{"formula": "Cl-Si(100) surface (2×1, 1 Cl on each dimer atom)", "case": "etch step (*Si)2(*SiCl)Si• + COF2(g) → (*Si)2(*SiCl)SiF + COF(g) (the dangling bond taking F from COF2), 1.18 nm² surface cell", "xc": "transition-state theory on rev-vdW-DF2//r²SCAN+rVV10", "remark": "r2SCAN+rVV10 missed its lab check on barriers; semilocal DFT tends to lower or remove radicals' barriers", "log10(r/s⁻¹) for barrier crossing per vacant site from the gas at 1 Torr and 25 °C": -9.0, "log10(r/s⁻¹) for barrier crossing per vacant site from the gas at 1 Torr and 250 °C": -3.8, "log10(r/s⁻¹) for barrier crossing per vacant site from the gas at 1 Torr and 600 °C": -0.7}
{"formula": "amorphous SiO₂ with 4.1 OH/nm²", "case": "reaction O-H* + SiH3(NSi2H6) → O-SiH2(NSi2H6)* + H2 (first ligand exchange), 1.45 nm² surface cell", "xc": "transition-state theory on ωB97M-V//r²SCAN+rVV10", "remark": "r2SCAN+rVV10 missed its lab check on barriers; one patch of a glass that a learned potential made", "log10(rate/s⁻¹) per free site from the gas at 1 Torr, 100 °C": -12.5, "log10(rate/s⁻¹) per free site from the gas at 1 Torr, 200 °C": -10.1, "log10(rate/s⁻¹) per free site from the gas at 1 Torr, 300 °C": -8.4, "log10(rate/s⁻¹) per free site from the gas at 1 Torr, 400 °C": -7.3, "base-10 logarithm of the rate constant (s⁻¹) at 100 °C, with the adsorbed state as the initial state": -9.8, "base-10 logarithm of the rate constant (s⁻¹) at 200 °C, with the adsorbed state as the initial state": -5.3}
{"formula": "otherwise H-passivated Ge(001)-2×1 surface", "case": "reaction SiH3CH3(g) → SiH3* + CH3* (dissociative adsorption) at the two atoms of one dimer (bare Ge and bare Ge), 2.56 nm² surface cell", "xc": "transition-state theory on rev-vdW-DF2//r²SCAN+rVV10", "remark": "r2SCAN+rVV10 missed its lab check on barriers", "log10(rate/s⁻¹) per free site from the gas at 1 Torr, 300 °C": -9.1, "log10(rate/s⁻¹) per free site from the gas at 1 Torr, 400 °C": -7.5, "log10(rate/s⁻¹) per free site from the gas at 1 Torr, 500 °C": -6.3, "base-10 logarithm of the rate constant (s⁻¹) at 300 °C, with the adsorbed state as the initial state": -2.0, "base-10 logarithm of the rate constant (s⁻¹) at 400 °C, with the adsorbed state as the initial state": 0.1, "base-10 logarithm of the rate constant (s⁻¹) at 500 °C, with the adsorbed state as the initial state": 1.6}
{"formula": "otherwise H-covered Si(001)-2×1 with rebonded SB steps", "case": "reaction SiH2Cl2(g) → SiH2Cl* + Cl* (dissociative adsorption; SiH2Cl goes to the Ge atom and Cl to the Si atom) at two neighbouring rebonded atoms at a step's foot (bare Si and bare Ge), 4.73 nm² cell", "xc": "transition-state theory on r²SCAN+rVV10", "remark": "this method missed its lab check on barriers; a barrierless path may exist", "log10(rate/s⁻¹) per free site from the gas at 1 Torr, 400 °C": 3.5, "log10(rate/s⁻¹) per free site from the gas at 1 Torr, 600 °C": 3.1, "log10(rate/s⁻¹) per free site from the gas at 1 Torr, 800 °C": 2.9, "log10(rate/s⁻¹) per free site from the gas at 1 Torr, 1000 °C": 2.7, "base-10 logarithm of the rate constant (s⁻¹) at 400 °C, with the adsorbed state as the initial state": 11.5, "base-10 logarithm of the rate constant (s⁻¹) at 600 °C, with the adsorbed state as the initial state": 11.6}
{"formula": "NH₂/NH-terminated β-Si₃N₄(0001) (6.0 NH₂/nm², 6.0 NH/nm²)", "case": "etch step (*N)2(*NH)Si(OH) + HF(g) → (*N)(*NH)SiF(OH) + *NH (HF breaking the Si-N back bond (to *N)), 1.50 nm² surface cell", "xc": "transition-state theory on HSE06-D3(BJ)//r²SCAN+rVV10 with a ωB97M-V cluster correction", "remark": "r2SCAN+rVV10 missed its lab check on barriers; a higher saddle may lie on the way", "log10(r/s⁻¹) for barrier crossing per vacant site from the gas at 1 Torr and 250 °C": -11.0, "log10(r/s⁻¹) for barrier crossing per vacant site from the gas at 1 Torr and 600 °C": -5.6, "log10 of the forward rate constant (s⁻¹) at 25 °C, starting from the adsorbed reactant": -22.1, "log10 of the forward rate constant (s⁻¹) at 250 °C, starting from the adsorbed reactant": -7.3, "log10 of the forward rate constant (s⁻¹) at 600 °C, starting from the adsorbed reactant": 0.6}
{"formula": "(011̄2) face of α-AlF₃ after addition of one AlF₃ formula unit", "case": "ligand transfer F* + SiHCl(CH3)2 → H* + SiFCl(CH3)2, which hands H to the added Al atom (originally bonded to 5 F), 1.92 nm² surface cell", "xc": "transition-state theory on r²SCAN+rVV10", "remark": "this method missed its lab check on barriers; a lower path may exist; the barrier may be largely the molecule's release from another site", "log10(rate/s⁻¹) per free site, from the gas at 1 Torr and 150 °C": -11.7, "log10(rate/s⁻¹) per free site, from the gas at 1 Torr and 250 °C": -9.4, "log10(rate/s⁻¹) per free site, from the gas at 1 Torr and 350 °C": -7.9, "base-10 logarithm of the forward rate constant in s⁻¹ at 150 °C, with the adsorbed state as the initial state": -11.3, "base-10 logarithm of the forward rate constant in s⁻¹ at 250 °C, with the adsorbed state as the initial state": -6.8, "base-10 logarithm of the forward rate constant in s⁻¹ at 350 °C, with the adsorbed state as the initial state": -3.8}
{"formula": "stepped 4H-SiC(0001) surface with bilayer steps, H-terminated except at the reaction site", "case": "reaction SiF4(g) → SiF3* + F* (dissociative adsorption; SiF3 goes to the C atom and F to the Si atom) at an atom of a step's edge and a top atom bonded to it (bare C and bare Si), 2.62 nm² surface cell", "xc": "transition-state theory on rev-vdW-DF2//r²SCAN+rVV10", "remark": "r2SCAN+rVV10 missed its lab check on barriers", "log10(rate/s⁻¹) per free site from the gas at 1 Torr, 1100 °C": 2.3, "log10(rate/s⁻¹) per free site from the gas at 1 Torr, 1350 °C": 2.4, "log10(rate/s⁻¹) per free site from the gas at 1 Torr, 1600 °C": 2.4}
{"formula": "clean GaN(0001)-(2×2) with Ga adatoms", "case": "reaction GeH4(g) → GeH3* + H* (dissociative adsorption; GeH3 goes to the Ga rest atom and H to the Ga adatom) at an adatom and the nearest rest atom (bare Ga and bare Ga), 1.05 nm² surface cell", "xc": "transition-state theory on rev-vdW-DF2//r²SCAN+rVV10", "remark": "r2SCAN+rVV10 missed its lab check on barriers", "log10(rate/s⁻¹) per free site from the gas at 1 Torr, 700 °C": 3.1, "log10(rate/s⁻¹) per free site from the gas at 1 Torr, 900 °C": 3.3, "log10(rate/s⁻¹) per free site from the gas at 1 Torr, 1100 °C": 3.4, "base-10 logarithm of the rate constant (s⁻¹) at 700 °C, with the adsorbed state as the initial state": 10.3, "base-10 logarithm of the rate constant (s⁻¹) at 900 °C, with the adsorbed state as the initial state": 10.7, "base-10 logarithm of the rate constant (s⁻¹) at 1100 °C, with the adsorbed state as the initial state": 11.0}